Calculated properties

CaAgSeF (P4/nmm)
functional: HSE06 + SOC
undoped Seebeck coefficient (a, 900 K): -419 μV/K
undoped Seebeck coefficient (c, 900 K): -1160 μV/K

orthorhombic Ta<sub>3</sub>N<sub>5</sub> (001)/rhombohedral GeSb<sub>2</sub>Te<sub>4</sub> (0001) heterojunction
functional: r2SCAN+rVV10 with HSE06 band edges
remark: this method missed its lab check
conduction offset (film less substrate): 1.65 eV

orthorhombic Hf<sub>2</sub>AuAl<sub>3</sub> (Fmmm), Au-197 Mossbauer data
functional: r2SCAN
quadrupole splitting (Au): 0.25 mm/s
field gradient Vzz (Au): 2.34 ×10²¹ V/m²
field gradient's asymmetry (Au): 0.01

tetragonal Sm<sub>3</sub>Si<sub>6</sub>N<sub>11</sub> (P4bm)
functional: r2SCAN
remark: signs depend on the cell's orientation
second-harmonic coefficient (d33): -2.36 pm/V